DFT results

Formula, Space group, Case, Theory, Remark, Result
TiTaW2, F-43m, "(110) surface, thickness t = 9.0 Å", AM05, -, density of states within about 0.2 eV of the Fermi level 1.195 states/eV per atom
Pd3ZnIn2, P4/mmm, "(101) surface, thickness t = 12.0 Å", r2SCAN+SOC, -, density of states within about 0.2 eV of the Fermi level 0.359 states/eV per atom
CeAl2Ge2, P-3m1, "(11-20) surface, 8.5 Å film", PBEsol, -, density of states within about 0.2 eV of the Fermi level 1.834 states/eV per atom; largest spin moment on one atom 0.887 μB
NbRu5Al4, P4/mmm, "(110) surface, thickness t = 8.6 Å", rev-vdW-DF2, -, density of states within about 0.2 eV of the Fermi level 0.812 states/eV per atom
CoPt5, P4/mmm, -, HSE06, -, density of states within about 0.2 eV of the Fermi level 0.482 states/eV per atom; spin polarisation near the Fermi level -34.94 %; largest spin moment on one atom 2.357 μB
Mg2NiSi, P6_3/mmc, "(11-20) surface, thickness t = 10.2 Å", HISS, doubtful, density of states within about 0.2 eV of the Fermi level 0.190 states/eV per atom
HfPt8, I4/mmm, -, PBEsol, -, density of states within about 0.2 eV of the Fermi level 0.908 states/eV per atom; shear modulus (Hill average) 97.12 GPa; Young's modulus (Hill average) 260.3 GPa; elastic constant C11 415.1 GPa; elastic constant C12 173.1 GPa; elastic constant C13 225.6 GPa
TaZn8, I4/mmm, "(100) surface, thickness t = 12.3 Å", r2SCAN+SOC, -, density of states within about 0.2 eV of the Fermi level 0.356 states/eV per atom
MgHfZrAg, P4mm, "(110) surface, thickness t = 11.1 Å", LDA, -, density of states within about 0.2 eV of the Fermi level 0.993 states/eV per atom
FeB2, -, "slab cut parallel to the (10-10) plane, ~10 Å thick, outermost Fe replaced by Ru", LDA, -, density of states within about 0.2 eV of the Fermi level 0.370 states/eV per atom
IrGa2O6, Pnnm, "(100) surface, thickness t = 9.0 Å", HSEsol+SOC, -, density of states within about 0.2 eV of the Fermi level 0.236 states/eV per atom
AuAg4, I4/mmm, "(110) surface, thickness t = 4.1 Å", HSE06, -, density of states within about 0.2 eV of the Fermi level 0.310 states/eV per atom
Sc2Cu2Bi, P4/mbm, -, HSE06, -, density of states within about 0.2 eV of the Fermi level 0.248 states/eV per atom
Mg3RuRh2Sn3, P-62m, -, rMS-RPBEl, doubtful, density of states within about 0.2 eV of the Fermi level 0.422 states/eV per atom
ZrNi2Al5, I4/mmm, "(100) surface, thickness t = 6.0 Å", r2SCAN, -, density of states within about 0.2 eV of the Fermi level 0.386 states/eV per atom
Ca6PdBi2, P-62m, "(10-10) surface, 21.7 Å film", r2SCAN+SOC, -, density of states within about 0.2 eV of the Fermi level 0.593 states/eV per atom
Mg3PtPd, Cmcm, "(001) surface, thickness t = 9.1 Å", r2SCAN+SOC, -, density of states within about 0.2 eV of the Fermi level 0.370 states/eV per atom
Ta4FeRh, -, "slab cut parallel to the (101) plane, ~8 Å thick, outermost Fe replaced by Co", r2SCAN, -, density of states within about 0.2 eV of the Fermi level 1.012 states/eV per atom
Mg2RhAu, Fm-3m, "(110) surface, thickness t = 4.5 Å", MS1, -, density of states within about 0.2 eV of the Fermi level 0.336 states/eV per atom
Pt4Au, I4/m, -, PBEsol, -, density of states within about 0.2 eV of the Fermi level 1.452 states/eV per atom
Ta3Te2, I4/mmm, "two-dimensional structure, 2L", r2SCAN+D3(BJ), -, density of states within about 0.2 eV of the Fermi level 0.453 states/eV per atom
TaNb2WC4, R3m, "(11-20) surface, thickness t = 4.7 Å", r2SCAN, -, density of states within about 0.2 eV of the Fermi level 0.542 states/eV per atom
TaPt2S2Se4, Cm, "two-dimensional structure, 2L", rVV10, -, density of states within about 0.2 eV of the Fermi level 0.470 states/eV per atom
YNbSn, P4/nmm, "(100) surface, 4.2 Å film", rev-vdW-DF2, doubtful, density of states within about 0.2 eV of the Fermi level 1.433 states/eV per atom